Calculated properties

transition-state theory on rev-vdW-DF2//r2SCAN+rVV10 run on α-cristobalite SiO2(101) with a single-silanol surface concentration of 4.9 × 10¹⁴ cm⁻², reaction O-W(NtBu)2(NMe2)* + H2O + H2O → O-W(NtBu)2(OH)* + HNMe2 + H2O (co-reactant's ligand exchange; following O-H* + W(NtBu)2(NMe2)2 → O-W(NtBu)2(NMe2)* + HNMe2; the grafted W is bonded to one O of the surface), simulation box cross-sectional area: 1.63 nm2 (remark: r2SCAN+rVV10 missed its lab check on barriers; the products lie above the transition state) finished: log10 of the rate constant (s⁻¹) for reaction from the adsorbed state at 100 °C = 6.9, log10 of the rate constant (s⁻¹) for reaction from the adsorbed state at 200 °C = 7.4, log10 of the rate constant (s⁻¹) for reaction from the adsorbed state at 300 °C = 7.7, log10 of the rate constant (s⁻¹) for reaction from the adsorbed state at 400 °C = 7.9
PBE0-D3(BJ) on r2SCAN+rVV10 geometries run on borophosphosilicate glass with three B and two P to 14 Si (modelled as Si28B6P4O75), reaction P-O + CH3OH → P-OCH3 + H-O of one molecule with one P-O bond, at one 1.59 Å bond picked as typical, with the attacked P bonded to 4 O, and the leaving O to 1 P and 1 Si at an angle of 129° to the bond (remark: the glass is a bond-switching model) finished: computed band gap Eg at Γ of the pristine host (no molecule present) = 7.73 eV, computed Eg(Γ) of the cell in the reactant complex = 7.14 eV, computed Γ-point electronic gap of the cell in the reaction's final state = 7.75 eV
HSE06 run on V_Si-4H complex near the Si4O5N2/Si(001) interface, in the silicon, 1.0 Å away from interface 1 (remark: one site in one model; one charge is only metastable; this method missed its lab check) finished: thermodynamic charge-state transition energy (+2/0) from the top of the silicon valence band = -0.19 eV
r2SCAN run on Zr at the Σ13 (510) symmetric tilt grain boundary about [001] in bcc Mo, solute on the Mo site 2.2 Å away from the interface plane, boundary area of 0.76 nm² per solute atom (remark: this method missed its lab check) finished: segregation energy relative to a substitutional site in bulk Mo (negative = favorable segregation) = -0.27 eV
r2SCAN run on ScAl intermetallic [Pm-3m, no. 221], vacancy-mediated migration of Re, on the Al sublattice, in a pair with one Al vacancy finished: Bader charge on Re in the most stable configuration = -2.70 e, magnetic moment of the rhenium atom in the minimum-energy configuration = 0 μ_B, defect relaxation volume in the ground state = -8.1 Å^3, shortest Re-Sc distance in the lowest-energy state = 2.82 angstrom, shortest Re-Al distance in the lowest-energy state = 3.21 angstrom
r2SCAN+rVV10//rev-vdW-DF2 run on detachment of CF3C(O)CC(CF3)O from the Ir adatom of Ir(CF3C(O)CC(CF3)O)* on Ir(100), with CF3C(O)CC(CF3)O remaining on the surface (remark: the same calculation in rev-vdW-DF2 missed its lab check) finished: energy barrier for the surface reaction from the adsorbed initial state = 1.08 eV
r2SCAN+rVV10 run on hydroxylated hexagonal La2O3(0001), with 10.0 OH per nm², reaction O-AlMe(OiPr)* + H2O → O-Al(OH)(OiPr)* + CH4 (co-reactant's ligand exchange; following O-H* + AlMe2(OiPr) → O-AlMe(OiPr)* + CH4; the grafted Al is bonded to one O and one OH of the surface), 1.20 nm² cell (remark: not checked against measurements) finished: adsorption energy of the reactant before it reacts (negative values mean binding) = -0.80 eV, reaction energy ΔE, separated reactants → separated products = -1.62 eV, ΔE_rxn from the separated reactants to the adsorbed products, prior to desorption = -1.83 eV, E_des (product) = 0.20 eV
LDA on r2SCAN+rVV10 geometries run on Ru/o-HfO2/Ru stack in short circuit ((111)-oriented Pca2_1 film, (0001)-oriented metal), 6 cation planes thick, hcp Ru strained to fit the film, abrupt single-domain model, polarization counted from cubic fluorite, with 1/2 N added for each outermost cation at its top interface, polarized toward the top interface (remark: not checked against measurements; includes any change in the interface's reconstruction) finished: formation energy with respect to the stoichiometric interface and N2 at 0 K, without corrections = -1.45 eV per N added
HSE06 run on monoclinic HfO2, Lu atom occupying a Hf lattice site adjacent to a Sc atom occupying a Hf lattice site (Lu_Hf–Sc_Hf), charge -1, spin 1/2, about C1 symmetry, nucleus: Hf with 7 O at 2.03 to 2.27 Å, 3.87 Å from the atom with the most spin (remark: this charge is never the stable one) finished: integrated spin magnetization in the atom's Voronoi volume = 0.000 electrons
PBEsol + non-self-consistent spin-orbit coupling on rescaled r2SCAN geometries run on Pd2Al3 intermetallic [P-3m1, no. 164], unsupported (0001) film with a thickness of 1.03 nm, made, 10-atomic-layer slab, both surfaces Al-terminated, unrelaxed spacing of 1.02 Å to the subsurface Pd layer, T = 300 K, transport along [1-100] (remark: not checked against measurements) finished: ballistic conductance per unit width G/W = 7.03 G₀/nm, Sharvin conductance per unit cross section GSh/A = 0.529 ×10¹⁵ S/m², specific ballistic conductance (G/A) divided by its bulk value = 0.934, CRTA conductivity divided by the bulk value at identical τ = 0.985
rev-vdW-DF2//r2SCAN+rVV10 run on clean TiO2-terminated tetragonal SrTiO3(001) surface after substitution of 5.0 O nm⁻² by 2 F each, reaction O(surface) + 2 HF(g) → 2 F(surface) + H2O(g), periodic surface cell, 1.21 nm² in area (remark: not checked against measurements; a rebuilt layer, which a real surface needn't reach; the slab may be too thin) finished: cumulative average reaction energy up to this coverage, starting from zero = -2.17 eV, mean ΔE_rxn from 2.5 nm⁻² up to this coverage = -2.05 eV
r2SCAN on HSE06 geometries run on α-Al2O3 [R-3c, no. 167], Mg atom occupying an Al lattice site adjacent to an Y atom occupying an Al lattice site (Mg_Al–Y_Al), charge 0, spin 1/2, about C1 symmetry, nucleus: Al with 6 O at 1.85 to 1.98 Å, 1.87 Å from the atom with the most spin (remark: the isotropic part lacks core polarization) finished: isotropic ²⁷Al HFCC = -14.8 MHz, b(²⁷Al) = (A∥ − A_iso)/2 = 0.67 MHz
one-shot HSE06 on r2SCAN+rVV10 orbitals and geometries run on m-HfO2 (001) slab in vacuum (P21/c, 6 cation layers), 2×1 surface cell, unpassivated surfaces, 1 Be_Hf and 1 V_O per 53 Å² supercell, dopants in the central layers of the slab (remark: not checked against measurements; the doped film is only metastable) finished: ΔE_sol per Be, B4 BeO → m-HfO2 = 2.599 eV per Be
HSE06 run on Zn4SeS3 [P-43m], interstitial Cl, an ordered alloy (remark: the guest may have taken a host atom's site) finished: d_min(Cl–Zn), q = +1 = 2.37 angstrom
r2SCAN on HSE06 geometries run on gallium arsenide (GaAs), O atom occupying an As lattice site adjacent to a Se atom occupying an As lattice site (O_As–Se_As), charge +1, spin 1/2, about Cs symmetry, nucleus: Ga with 2 As at 2.46 Å and 1 Se at 2.58 Å, with the most spin (remark: this charge is never the stable one; the isotropic part lacks core polarization; in a test radical the isotropic part was over 25% off the all-electron value) finished: isotropic hyperfine parameter a(⁶⁹Ga) = 2368 MHz, ⁶⁹Ga anisotropic hyperfine parameter b (A∥ = a + 2b) = 75.7 MHz
ωB97M-V/SMD//B3LYP-D4 run on aqueous Mo-O scission with HBr as the etching species (MoO2(OH)-OMoO2OH cluster for MoO3), 3 additional explicit water molecules, 1 M preassociated etchant, incoming ligand binds to the metal first (remark: this method missed its lab check; the vibrations don't confirm a saddle; the metal has fewer neighbors than in many solids, so may react far more easily than its film; the metal may hold too few waters; ωB97M-V's barriers on metals are below measured ones; forms with a further bridge, which can be much lower, were left out) finished: electronic part (gas phase) of the Gibbs activation barrier at 25 °C = 20.8 kJ/mol, continuum solvation contribution to the Gibbs energy of activation at 25 °C = 17.7 kJ/mol, ZPE part of the Gibbs barrier (25 °C) = 0.6 kJ/mol, entropic component of the activation free energy (−TΔS, 25 °C) = 8.1 kJ/mol